According to HSE06, a complex of oxygen at an interstitial site and oxygen at an interstitial site in β-Si<sub>3</sub>N<sub>4</sub> (space group P6<sub>3</sub>/m) (charge -1, spin 1/2, about C1 symmetry, nucleus: O with 2 Si at 1.59 to 1.79 Å, part of the defect, 2.64 Å from the atom with the most spin) has an isotropic hyperfine interaction with the oxygen-17 nucleus of 0.75 MHz, an axial component of the ¹⁷O hyperfine tensor, (A∥ − A<sub>iso</sub>)/2 of 0.21 MHz, a ¹⁷O quadrupolar coupling constant C<sub>Q</sub> of 4.43 MHz, an electric field gradient asymmetry parameter of 0.51, a site spin magnetisation (Voronoi-cell integration) of -0.004 electrons and an integrated p spin density inside the atomic PAW sphere of -0.003 electrons. According to harmonic transition-state theory on rev-vdW-DF2, the reaction SiOCH(CH2N(CH3)2)(CH3)* → dmap* + Si* on Si-terminated NiSi2(111) (dmap: 1-dimethylamino-2-propoxide) (remark: this method missed its lab check on barriers; no saddle was found on the path) has a log₁₀ of the forward rate constant k<sub>f</sub> (s⁻¹) at 200 °C of 12.1, a log₁₀ of the forward rate constant k<sub>f</sub> (s⁻¹) at 300 °C of 12.4, a log₁₀ of the forward rate constant k<sub>f</sub> (s⁻¹) at 400 °C of 12.6 and a log10 of the reverse reaction rate per site in s⁻¹ at unit coverages and 300 °C of 7.4. According to r2SCAN, a complex of lithium at an interstitial site and a substitutional aluminum impurity at the silicon site in alpha-quartz SiO<sub>2</sub> (space group P3<sub>2</sub>21) (charge 0, C2 symmetry, local vibrational mode: the only one, mostly of atoms other than the defect's Al, in a phonon gap) (remark: its lab check passed, but had no case like this) has an ω<sub>harm</sub> of 1018 cm⁻¹. At the HSE06 level, a complex of interstitial oxygen and a substitutional carbon impurity at the aluminum site in corundum (Al<sub>2</sub>O<sub>3</sub>) (+2 charge state, S = 1/2, symmetry close to C1) shows a spin population summed over all Al atoms of -0.01 electrons, a spin population summed over all C atoms of 0.00 electrons and a spin population summed over all O atoms of 1.01 electrons. At the LAK on r2SCAN geometries level, an O atom (bonded to 2 In and 2 Ga; 3.72 Å from the defect) at interstitial H (charge -1; as a hydroxyl; nearest metals Ga at 2.3 Å, In at 2.5 Å, In at 2.7 Å, In at 2.7 Å and In at 2.9 Å) in amorphous InGaO_x (In/Ga = 1/1) (remark: such values missed their lab check; a learned potential made the glass; metals trap two of the electrons, and in HSE06 such forms are almost never as stable as charge +1) shows a ¹⁷O C_Q of 2.19 MHz. According to ωB97X-D3(BJ), gaseous MoO(NH2)2⁻ (doublet, anion of: diamidooxomolybdenum) has a Mo-O internuclear distance of 1.694 Å, a center-to-ligand Mo-N separation of 2.019 Å, an angle subtended at Mo by two N atoms of 118 deg and an angle subtended at Mo by N and O of 121 deg. According to RPBE//rev-vdW-DF2, the loss of one H atom from adsorbed CH<sub>3</sub>CH<sub>2</sub>OH to the Rh(111) surface, leaving CH<sub>3</sub>CHOH* and H*, at a chlorine precoverage of 6.0 atoms per nm² (in-plane cell area 1.01 nm²) (remark: any barrier to entering the layer is left out) has an E<sub>TS</sub> − E(gas-phase reactant) of 1.13 eV. At the r2SCAN+rVV10 level, HfO<sub>2</sub> (Pca2₁) ((101) film, ε<sub>xx</sub> = ε<sub>yy</sub> = -1%) (remark: not checked against measurements) shows a unit-cell edge length a of 5.229 Å, a lattice constant b of 4.968 Å and a lattice constant c of 5.039 Å. At the LAK level, YGa<sub>6</sub> (space group P4/nbm) (at the r2SCAN equilibrium geometry) shows a ballistic conductance per unit area across the (001) plane of 0.185 ×10¹⁵ S/m², a ballistic conductance per unit area across the (100) plane of 0.301 ×10¹⁵ S/m², a ballistic conductance per unit area across the (110) plane of 0.347 ×10¹⁵ S/m², a ballistic conductance per unit area across the (101) plane of 0.269 ×10¹⁵ S/m² and a ballistic conductance per unit area across the (111) plane of 0.311 ×10¹⁵ S/m². According to ωB97M-V//ωB97X-D3(BJ), bond cleavage in gaseous Ti(O)H<sub>2</sub>⁻ yielding Ti(O)H⁻ and a neutral H atom (remark: not checked against measurements) has an energy change on dissociation at 0 K of 3.32 eV. According to r2SCAN+rVV10, one Sc atom on free-standing graphene with a divacancy whose 4 rim atoms are each terminated by one H (relaxed adsorbed position, 74 atoms per periodic cell of the sheet) has a work function Φ from the vacuum level on the atom's side of 3.45 eV. According to LDA, (V, N)-codoped HfO<sub>2</sub> in the antipolar Pbca structure (6.25% cation and 3.12% anion substitution, respectively) (zero stress, one Hf<sub>30</sub>V<sub>2</sub>O<sub>62</sub>N<sub>2</sub> special quasirandom structure (SQS)) (remark: not checked against measurements) has an energy referenced to the polar Pca21 structure of -13.7 meV per formula unit. At the ωB97M-V/SMD//B3LYP-D4 with 12 explicit outer waters level, the water-solvated [Sb(NO<sub>3</sub>)(OH)<sub>2</sub>(H<sub>2</sub>O)] complex (seesaw, singlet, ligand bound by 1 O; ligand, in any protonation state: nitrate) shows a Σq_IAO(outer H2O) of 0.03 e. At the PBE0-D3(BJ)/SMD//B3LYP-D4 level, the splitting of the germanium–hydrogen bond of Ge(SiH<sub>3</sub>)<sub>2</sub>F–H (a cluster mimicking SiGe) by the OH⁻ anion in water (microsolvated by 3 extra waters, 1 mol/L etchant, associative route) (remark: this method missed its lab check; in ωB97M-V/SMD it lies below a neighboring minimum, so is no barrier from that side) shows a G(TS1) − ΣG(isolated reactants) at 25 °C (Ge–O bond formation and 2 H transfers) of 31.5 kJ mol⁻¹. According to PBE0-D3(BJ)//ωB97X-D3(BJ), gaseous BMeF2 (name: difluoro(methyl)borane) has an IP_vert of 12.89 eV. At the PBEsol level, gold at an interstitial site in Si (defect charge of +1) (remark: from a small supercell, whose images affect the defect strongly; rough, as an atom is too loosely held to be harmonic) shows a radial force constant k<sub>r</sub> between Au and each of its 6 nearest Si neighbours of 5.9 eV/Å². According to LAK on r2SCAN geometries, a Zn atom (bonded to 3 O and 1 H; to 4 O without the defect; 1.69 Å from the defect) at an O vacancy holding two H (charge +2; as one H on metal and a hydroxyl; the missing O was bonded to 1 In and 3 Zn; nearest metals Zn at 1.9 Å, Zn at 2.0 Å, Zn at 2.4 Å, In at 2.6 Å and Ga at 3.1 Å) in a-In–Ga–Zn–O with cation ratio In:Ga:Zn = 1:1:4 (remark: such values missed their lab check; a learned potential made the glass) has a ⁶⁷Zn C_Q of 21.1 MHz. According to rev-vdW-DF2 on r2SCAN+rVV10 geometries, single Pt atom on free-standing ML 1T-ZrS<sub>2</sub> with a top-bottom S vacancy pair at the shortest possible separation (remark: not checked against measurements; the empty opening is metastable; assumes that the spin changes freely; leaving the opening costs more) has a through-plane migration barrier across the sheet from the landing site of 1.14 eV. According to rev-vdW-DF2, N adatom layer on CoSi(100) terminated by both Co and Si atoms (in-plane cell area 1.17 nm²) (remark: not checked against measurements; the surface itself rearranges; at best metastable in rev-vdW-DF2; lies above a mixture of thinner and denser layers in rev-vdW-DF2; may be far too high, as forms that rebuild the surface were set aside) has a ΔE<sub>f</sub> per adsorbate at 10.2 nm^-2 vs. N<sub>2</sub>(g), mean of 0.11 eV and a ΔE<sub>f</sub> per adsorbate at 11.9 nm^-2 vs. N<sub>2</sub>(g), mean of 0.11 eV. According to r2SCAN-D4/SMD//B3LYP-D4, the Si-O bond-breaking reaction between H2O and Si(OCH<sub>2</sub>CH<sub>3</sub>)<sub>3</sub>-OCH<sub>2</sub>CH<sub>3</sub> in liquid water (+3 explicit H2O, pure H2O, direct, no adduct, not the lowest path found) (remark: this method missed its lab check) has an effective activation Gibbs energy at 25 °C (maximum rise above the lowest preceding minimum, reactants included) of 86.6 kJ mol⁻¹. According to LAK + Boltzmann transport with a constant mean free path, LaZn<sub>2</sub> (space group Imma) (after r2SCAN structural relaxation, unit cell with a < c < b) (remark: not checked against measurements) has a three-axis average of the transverse orbital MR at a field-mean free path product of 100 T nm of 2.3 %, a three-axis average of the transverse orbital MR at a field-mean free path product of 1000 T nm of 52 %, an orbital LMR at B × MFP = 100 T nm (mean of three axes) of 1.3 % and an orbital LMR at B × MFP = 1000 T nm (mean of three axes) of 28 %. At the r2SCAN level, an O atom (bonded to 1 In, 2 Ga and 1 Zn; 3.51 Å from the defect) at an O vacancy holding two H (charge +2; as one H on metal and a hydroxyl; the missing O was bonded to 2 In and 1 Ga; nearest metals In at 2.1 Å, In at 2.4 Å, Ga at 2.4 Å, Ga at 3.2 Å and Zn at 3.5 Å) in a-In–Ga–Zn–O with cation ratio In:Ga:Zn = 3:1:2 (remark: not checked against measurements; a learned potential made the glass; without the cell's charged background, about 0.2 eV higher per unit of positive charge; with the core hole its sign may differ) shows an initial-state O 1s core-level shift (CLS) from the mean O binding energy in the defect-free film of 0.64 eV and an O 1s BE shift (initial state only, same atom, defective minus pristine) of 0.03 eV. At the r2SCAN level, an O atom (bonded to 4 In; 2.67 Å from the defect) at interstitial H (charge -1; as H on metal; nearest metals In at 1.8 Å, In at 1.9 Å, In at 2.8 Å, In at 2.9 Å and In at 3.5 Å) in In<sub>2</sub>O<sub>3</sub> in the amorphous phase (remark: not checked against measurements; a learned potential made the glass; usually not the lowest form at this charge; without the cell's charged background, about 0.2 eV higher per unit of positive charge; with the core hole its sign may differ) shows an initial-state O 1s core-level shift (CLS) from the mean O binding energy in the defect-free film of 0.64 eV and an O 1s BE shift (initial state only, same atom, defective minus pristine) of -0.17 eV. At the non-spin-polarized r2SCAN+rVV10//rev-vdW-DF2 in VASP level, the dissociation of adsorbed NH<sub>3</sub> into adsorbed NH<sub>2</sub> and H on W(110) (remark: the same calculation in rev-vdW-DF2 missed its lab check; these minima needn't be the lowest) shows a forward energy barrier measured from the nearest reactant-side minimum along the reaction path of 0.846 eV and a reverse barrier from the local minimum just after the transition state of 1.835 eV. According to r2SCAN on r2SCAN+rVV10 geometries, one CH4 molecule in amorphous SiO<sub>2</sub> (OH/Si = 1/6, modeled as Si<sub>36</sub>O<sub>75</sub>H<sub>6</sub>) (diffusion bottleneck of a single cell, in an Si10O10 ring, centered 2.37 Å from the closest atom of the guest-free glass, closest contact d(H–O) = 2.02 Å) (remark: not checked against measurements; the glass is a bond-switching model) has an energy barrier for permeation from the gas phase to the highest saddle point on the most favourable path through the glass of 1.04 eV and an overall diffusion barrier along the optimal minimum-energy path (MEP) through the glass, referenced to the lowest-energy site of 1.16 eV. According to r2SCAN with a full core hole, an O atom (neighbours Ga at 1.85 Å (which has 5 O), In at 2.08 Å (4 O), In at 2.10 Å (6 O); 3.79 Å from the defect) at an O vacancy (charge 0; the missing O was bonded to 3 In and 1 Ga; nearest metals In at 1.9 Å, In at 2.0 Å, In at 2.5 Å, Ga at 2.5 Å and Ga at 2.9 Å) in InGaZnO<sub>4</sub> in the amorphous phase (broadened by 1 eV, energy scale aligned to the experimental peak of ZnO) (remark: not checked against measurements; a learned potential made the glass) has an O K-edge XANES peak height (absolute cross section, peak 1 of 4) of 1.38 Mb, an O K-edge absorption cross section at the 2nd of 4 peaks of 0.59 Mb, a peak absorption cross section σ<sub>peak</sub> at the oxygen K edge (3rd peak out of 4) of 0.56 Mb and a σ<sub>peak</sub> (O K-edge, peak 4 of 4) of 0.56 Mb. At the ωB97M-V/SMD//B3LYP-D4 level, NH<sub>3</sub> attack on a Ge(SiH<sub>3</sub>)(OH)<sub>2</sub>-SiH<sub>3</sub> cluster representing SiGe with Ge–Si bond rupture in aqueous medium (3 additional explicit water molecules, 1 M etchant, associative pathway, not the lowest path found) (remark: this method missed its lab check; ωB97M-V's barriers for Ge and SiGe are far above those from measured etch rates) shows an effective activation Gibbs energy at 25 °C (maximum rise above the lowest preceding minimum, reactants included) of 141.6 kJ mol⁻¹. At the PBE0-D3(BJ)/SMD//B3LYP-D4 with no outer waters and a literature proton hydration energy level, [NbOF(OH)<sub>3</sub>(H<sub>2</sub>O)]⁻ = [NbOF(OH)<sub>4</sub>]²⁻ + H⁺ (aqueous) (remark: the same calculation in ωB97M-V/SMD missed its lab check; the method's mean absolute error on like measurements is 4.1 log units) shows a pKa value at 25 °C of 16.5. According to ωB97M-V//ωB97X-D3(BJ), the gas-phase dissociation BH2(NHtBu)⁺ → BH(NHtBu) + H⁺ (remark: not checked against measurements) has an energy change on dissociation at 0 K of 8.70 eV. At the r2SCAN ΔSCF level, an O atom (of a hydroxyl; neighbours Ga at 1.91 Å (which has 5 O), Ga at 1.95 Å (5 O); H at 0.978 Å; 0.98 Å from the defect) at interstitial H (charge +1; as a hydroxyl; nearest metals Ga at 2.4 Å, In at 2.5 Å, Ga at 2.5 Å, In at 2.6 Å and In at 3.3 Å) in amorphous InGaO_x (In/Ga = 3/1) (remark: a learned potential made the glass; without the cell's charged background, about 0.2 eV higher per unit of positive charge) shows a ΔE<sub>B</sub>(O 1s) with respect to the pristine-film O average of 1.54 eV. At the PBEsol + transition-state theory with r2SCAN vibrations level, the Rh adatom on Rh-terminated Pnma Rh2Si(100) (most stable termination, unreconstructed) (remark: the same calculation in r2SCAN missed its lab check on pure metals' adatoms) shows a log10[D<sub>d</sub> (cm²/s)] along [010] at T = 300 °C of -12.6, a log₁₀ δD (surface mass transport, cm³/s, 100 °C, along [010], stoichiometric) of -33.5, a log₁₀ δD (surface mass transport, cm³/s, 300 °C, along [010], stoichiometric) of -25.2 and a log₁₀ δD (surface mass transport, cm³/s, 400 °C, along [010], stoichiometric) of -22.9. At the a collision-limit estimate on CCSD(T)//PBE0-D3(BJ) level, the gas-phase reaction AlCl2(OtBu) → AlCl2 + OtBu (remark: not checked against measurements) shows a log10(k∞,max/s⁻¹) at 200 °C of -34.3, a log10(k∞,max/s⁻¹) at 300 °C of -24.9 and a log10(k∞,max/s⁻¹) at 400 °C of -18.2.